DFT results

Crystal & Space group & Case & Method & Remark & Result \\
\hline
AlAgPtNi & P4mm & - & SevenNet-l3i5 (machine-learned potential) & doubtful: it relaxed to a cell whose proportions differ from the given one's by over 8% & volume 14.7 Å³ per atom \\
SnMoS2Se2 & P3m1 & -1.6% biaxial strain in the (0001) plane & PBE+D3(BJ) & - & density of electronic states g(E) within roughly 0.2 eV on either side of the Fermi level 0.287 states/eV per atom \\
Pb$_2$SnSeTe$_2$ & P-3m1 & -1.2% strain applied along the [11-20] axis & PBEsol & - & E(ε) − E(0) 0.767 meV/atom; σ (uniaxial, tension positive) -0.643 GPa \\
ordered Ge$_{0.5}$Si$_{2.5}$N$_4$ & Pm & biaxially strained by -2% in the (001) plane & PBEsol & - & hole eff. mass (directional harmonic avg.) 1.224 m₀; average of the two in-plane principal stresses (tension taken as positive) -9.222 GPa \\
SiSn & Fm-3m & - & GFN1-xTB (tight binding) & - & volume 19.6 Å³ per atom \\
MoNb & Cmmm & biaxially strained by -1.5% in the (100) plane & PET-OMat-S (machine-learned potential) & - & E(ε) − E(0) 8.525 meV/atom; average of the two in-plane principal stresses (tension taken as positive) -5.490 GPa \\
AuMgP & P-62m & - & r2SCAN & - & density of electronic states g(E) within roughly 0.2 eV on either side of the Fermi level 0.109 states/eV per atom \\
AuPt$_3$ & Pm-3m & - & PBEsol & - & density of electronic states g(E) within roughly 0.2 eV on either side of the Fermi level 1.102 states/eV per atom \\